{"formula": "a-Ga-Zn-O (cation ratio Ga:Zn = 1:2)", "case": "Zn atom (bonded to 4 O at 1.94 to 2.14 Å), defect-free, quenched sample 2", "xc": "LAK on r2SCAN geometries", "remark": "such values missed their lab check; a learned potential made the glass", "C_Q (e²qQ/h) of ⁶⁷Zn [MHz]": 26.3}
{"formula": "non-crystalline In–Ga–Zn oxide with [In]:[Ga]:[Zn] = 4:2:3", "case": "Zn atom (bonded to 4 O; 3.22 Å from the defect) at an O vacancy holding two H (charge 0; as two H on metals; the missing O was bonded to 2 In and 2 Ga; nearest metals Ga at 1.7 Å, Ga at 2.2 Å, In at 2.4 Å, In at 2.4 Å and Zn at 3.6 Å)", "xc": "HSE06 on r2SCAN geometries", "remark": "such values missed their lab check; a learned potential made the glass", "C_Q (e²qQ/h) of ⁶⁷Zn [MHz]": 24.0}
{"formula": "melt-quenched amorphous InGaZnO₄ (quench rate 3 K/ps)", "case": "Zn atom (bonded to 4 O; to 5 O without the defect; 2.79 Å from the defect) at an O vacancy (charge 0; the missing O was bonded to 1 In, 1 Ga and 1 Zn; nearest metals In at 1.7 Å, Zn at 2.0 Å, Ga at 2.1 Å, Zn at 2.8 Å and Ga at 3.1 Å)", "xc": "HSE06 on r2SCAN geometries", "remark": "such values missed their lab check; a learned potential made the glass; it may ionize in a larger cell", "C_Q (e²qQ/h) of ⁶⁷Zn [MHz]": 20.4}
{"formula": "a-In-Zn-O (cation ratio In:Zn = 1:5)", "case": "Zn atom (bonded to 4 O; 3.52 Å from the defect) at an O vacancy holding one H (charge -1; as H on metal; the missing O was bonded to 3 In; nearest metals In at 2.1 Å, In at 2.1 Å, In at 2.3 Å, In at 3.5 Å and Zn at 3.5 Å)", "xc": "r²SCAN", "remark": "such values missed their lab check; a learned potential made the glass; it may ionize in a larger cell; metals trap two of the electrons, and in HSE06 such forms are almost never as stable as charge +1", "C_Q (e²qQ/h) of ⁶⁷Zn [MHz]": 23.7, "ηQ": 0.47}
{"formula": "non-crystalline In–Ga–Zn oxide with [In]:[Ga]:[Zn] = 1:3:2", "case": "Zn atom (bonded to 4 O; 3.25 Å from the defect) at an O vacancy holding one H (charge +1; as H on metal; the missing O was bonded to 1 In, 1 Ga and 1 Zn; nearest metals Zn at 1.8 Å, In at 2.2 Å, Ga at 2.7 Å, Zn at 3.3 Å and Zn at 3.7 Å)", "xc": "r²SCAN", "remark": "such values missed their lab check; a learned potential made the glass", "C_Q (e²qQ/h) of ⁶⁷Zn [MHz]": 15.1, "ηQ": 0.07}
{"formula": "non-crystalline In–Ga–Zn oxide with [In]:[Ga]:[Zn] = 10:1:1", "case": "Zn atom (bonded to 4 O; 2.74 Å from the defect) at an O vacancy (charge +2; the missing O was bonded to 3 In and 1 Zn; nearest metals In at 2.5 Å, In at 2.5 Å, In at 2.6 Å, Zn at 2.7 Å and In at 3.3 Å)", "xc": "r²SCAN", "remark": "such values missed their lab check; a learned potential made the glass", "C_Q (e²qQ/h) of ⁶⁷Zn [MHz]": 29.5, "ηQ": 0.62}
{"formula": "a-In-Zn-O (cation ratio In:Zn = 1:1)", "case": "Zn atom (bonded to 4 O at 1.91 to 2.09 Å), defect-free, quenched sample 4", "xc": "r2SCAN with semicore states", "remark": "such values missed their lab check; a learned potential made the glass", "C_Q (e²qQ/h) of ⁶⁷Zn [MHz]": 17.1}
{"formula": "a-Ga-Zn-O (cation ratio Ga:Zn = 1:5)", "case": "Zn atom (bonded to 4 O; 2.66 Å from the defect) at interstitial H (charge +1; as a hydroxyl; nearest metals Zn at 2.6 Å, Zn at 2.7 Å, Zn at 2.8 Å, Zn at 3.0 Å and Zn at 3.0 Å)", "xc": "LAK on r2SCAN geometries", "remark": "such values missed their lab check; a learned potential made the glass; includes a lasting rearrangement of the glass", "C_Q (e²qQ/h) of ⁶⁷Zn [MHz]": 17.5}
{"formula": "amorphous In-Ga-Zn oxide (In:Ga:Zn = 2:1:3)", "case": "Zn atom (bonded to 3 O; to 4 O without the defect; 1.61 Å from the defect) at an O vacancy (charge 0; the missing O was bonded to 2 In and 2 Zn; nearest metals Zn at 1.6 Å, In at 1.7 Å, In at 2.4 Å, Zn at 2.4 Å and Zn at 3.7 Å)", "xc": "LAK on r2SCAN geometries", "remark": "such values missed their lab check; a learned potential made the glass", "C_Q (e²qQ/h) of ⁶⁷Zn [MHz]": -12.3}
{"formula": "a-In-Zn-O (cation ratio In:Zn = 1:3)", "case": "Zn atom (bonded to 4 O at 1.85 to 2.06 Å), defect-free, quenched sample 4", "xc": "r²SCAN", "remark": "such values missed their lab check; a learned potential made the glass", "C_Q (e²qQ/h) of ⁶⁷Zn [MHz]": -31.5, "ηQ": 0.28}
{"formula": "amorphous In-Ga-Zn oxide (In:Ga:Zn = 3:1:2)", "case": "Zn atom (neighbours O at 1.99, 2.06, 2.09 and 2.44 Å; H at 1.71 Å; nearest metal Zn at 2.85 Å; 1.71 Å from the defect) at interstitial H (charge -1; as H on metal; nearest metals Zn at 1.7 Å, In at 1.9 Å, In at 2.8 Å, Zn at 3.0 Å and Zn at 3.2 Å)", "xc": "r²SCAN", "remark": "such values missed their lab check; a learned potential made the glass; usually not the lowest form at this charge; includes a lasting rearrangement of the glass", "C_Q (e²qQ/h) of ⁶⁷Zn [MHz]": -13.3, "ηQ": 0.10}
{"formula": "non-crystalline In–Ga–Zn oxide with [In]:[Ga]:[Zn] = 1:1:4", "case": "Zn atom (bonded to 5 O; to 4 O without the defect; 2.68 Å from the defect) at interstitial H (charge +1; as a hydroxyl; nearest metals Zn at 2.4 Å, Ga at 2.5 Å, Zn at 2.7 Å, Zn at 2.7 Å and Zn at 2.7 Å)", "xc": "r²SCAN", "remark": "such values missed their lab check; a learned potential made the glass; includes a lasting rearrangement of the glass", "C_Q (e²qQ/h) of ⁶⁷Zn [MHz]": -17.5, "ηQ": 0.30}
{"formula": "amorphous In-Ga-Zn oxide (In:Ga:Zn = 1:1:2)", "case": "Zn atom (bonded to 4 O at 1.90 to 2.07 Å), defect-free, quenched sample 2", "xc": "r²SCAN", "remark": "such values missed their lab check; a learned potential made the glass", "C_Q (e²qQ/h) of ⁶⁷Zn [MHz]": -19.6, "ηQ": 0.86}
{"formula": "non-crystalline In–Ga–Zn oxide with [In]:[Ga]:[Zn] = 4:1:1", "case": "Zn atom (bonded to 5 O; 3.15 Å from the defect) at interstitial H (charge -1; as a hydroxyl; nearest metals Ga at 2.5 Å, Zn at 2.7 Å, In at 2.7 Å, Zn at 3.1 Å and In at 3.2 Å)", "xc": "LAK on r2SCAN geometries", "remark": "such values missed their lab check; a learned potential made the glass; it may ionize in a larger cell; metals trap two of the electrons, and in HSE06 such forms are almost never as stable as charge +1", "C_Q (e²qQ/h) of ⁶⁷Zn [MHz]": -24.4}
{"formula": "non-crystalline In–Ga–Zn oxide with [In]:[Ga]:[Zn] = 5:1:3", "case": "Zn atom (bonded to 4 O; 2.26 Å from the defect) at interstitial H (charge -1; as a hydroxyl; nearest metals Zn at 2.3 Å, Zn at 2.6 Å, Zn at 2.6 Å, In at 2.7 Å and Ga at 3.0 Å)", "xc": "HSE06 on r2SCAN geometries", "remark": "such values missed their lab check; a learned potential made the glass; it may ionize in a larger cell; metals trap two of the electrons, and in HSE06 such forms are almost never as stable as charge +1", "C_Q (e²qQ/h) of ⁶⁷Zn [MHz]": -28.7}
{"formula": "non-crystalline In–Ga–Zn oxide with [In]:[Ga]:[Zn] = 2:1:1", "case": "Zn atom (bonded to 4 O; 2.34 Å from the defect) at interstitial H (charge +1; as a hydroxyl; nearest metals Zn at 2.3 Å, In at 2.6 Å, In at 2.7 Å, In at 2.9 Å and In at 2.9 Å)", "xc": "LAK on r2SCAN geometries", "remark": "such values missed their lab check; a learned potential made the glass", "C_Q (e²qQ/h) of ⁶⁷Zn [MHz]": -17.6}
{"formula": "amorphous In-Ga-Zn oxide (In:Ga:Zn = 2:1:2)", "case": "Zn atom (bonded to 4 O; 3.56 Å from the defect) at interstitial H (charge +1; as a hydroxyl; nearest metals Ga at 2.3 Å, Zn at 2.4 Å, Ga at 2.5 Å, Ga at 2.9 Å and In at 3.3 Å)", "xc": "HSE06 on r2SCAN geometries", "remark": "such values missed their lab check; a learned potential made the glass; includes a lasting rearrangement of the glass", "C_Q (e²qQ/h) of ⁶⁷Zn [MHz]": 25.7}
{"formula": "amorphous In-Ga-Zn oxide (In:Ga:Zn = 1:3:6)", "case": "Zn atom (bonded to 4 O; 3.49 Å from the defect) at an O vacancy holding two H (charge +2; as one H on metal and a hydroxyl; the missing O was bonded to 1 In, 1 Ga and 2 Zn; nearest metals Ga at 1.9 Å, Zn at 2.0 Å, Zn at 2.2 Å, In at 3.1 Å and Ga at 3.5 Å)", "xc": "HSE06 on r2SCAN geometries", "remark": "such values missed their lab check; a learned potential made the glass", "C_Q (e²qQ/h) of ⁶⁷Zn [MHz]": 18.4}
{"formula": "non-crystalline In–Ga–Zn oxide with [In]:[Ga]:[Zn] = 3:2:1", "case": "Zn atom (bonded to 5 O; 3.98 Å from the defect) at an O vacancy holding one H (charge -1; as H on metal; the missing O was bonded to 3 In and 1 Ga; nearest metals Ga at 1.6 Å, In at 1.7 Å, In at 2.3 Å, In at 2.5 Å and Ga at 3.7 Å)", "xc": "HSE06 on r2SCAN geometries", "remark": "such values missed their lab check; a learned potential made the glass; it may ionize in a larger cell; metals trap two of the electrons, and in HSE06 such forms are almost never as stable as charge +1", "C_Q (e²qQ/h) of ⁶⁷Zn [MHz]": -25.0}
{"formula": "a-In-Zn-O (cation ratio In:Zn = 5:1)", "case": "Zn atom (neighbours O at 1.95, 1.98, 2.06 and 2.17 Å; nearest metal Zn at 2.72 Å; 2.54 Å from the defect) at an O vacancy (charge +2; the missing O was bonded to 3 In and 1 Zn; nearest metals Zn at 2.5 Å, In at 2.6 Å, In at 2.7 Å, In at 2.7 Å and In at 3.0 Å)", "xc": "LAK on r2SCAN geometries", "remark": "such values missed their lab check; a learned potential made the glass", "C_Q (e²qQ/h) of ⁶⁷Zn [MHz]": 35.4, "ηQ": 0.79}
{"formula": "non-crystalline In–Ga–Zn oxide with [In]:[Ga]:[Zn] = 1:2:1", "case": "Zn atom (bonded to 4 O; 3.41 Å from the defect) at interstitial H (charge -1; as H on metal; nearest metals Zn at 1.5 Å, Ga at 2.1 Å, In at 3.3 Å, Zn at 3.4 Å and Ga at 3.5 Å)", "xc": "LAK on r2SCAN geometries", "remark": "such values missed their lab check; a learned potential made the glass; usually not the lowest form at this charge; includes a lasting rearrangement of the glass", "C_Q (e²qQ/h) of ⁶⁷Zn [MHz]": 28.9}
{"formula": "amorphous Ga-Zn oxide (Ga:Zn = 5:1)", "case": "Zn atom (bonded to 4 O; 3.23 Å from the defect) at interstitial H (charge -1; as H on metal; nearest metals Zn at 1.7 Å, Ga at 1.7 Å, Zn at 3.1 Å, Ga at 3.2 Å and Zn at 3.2 Å)", "xc": "r²SCAN", "remark": "such values missed their lab check; a learned potential made the glass; usually not the lowest form at this charge; includes a lasting rearrangement of the glass", "C_Q (e²qQ/h) of ⁶⁷Zn [MHz]": -12.9, "ηQ": 0.49}
{"formula": "non-crystalline In–Ga–Zn oxide with [In]:[Ga]:[Zn] = 5:1:6", "case": "Zn atom (bonded to 4 O; 2.38 Å from the defect) at interstitial H (charge +1; as a hydroxyl; nearest metals Zn at 2.4 Å, Zn at 2.4 Å, In at 2.5 Å, Zn at 2.8 Å and In at 2.9 Å)", "xc": "r²SCAN", "remark": "such values missed their lab check; a learned potential made the glass", "C_Q (e²qQ/h) of ⁶⁷Zn [MHz]": -15.2, "ηQ": 0.68}
{"formula": "a-Ga-Zn-O (cation ratio Ga:Zn = 2:1)", "case": "Zn atom (bonded to 5 O at 1.92 to 2.49 Å), defect-free, quenched sample 2", "xc": "r2SCAN with semicore states", "remark": "such values missed their lab check; a learned potential made the glass", "C_Q (e²qQ/h) of ⁶⁷Zn [MHz]": 21.2}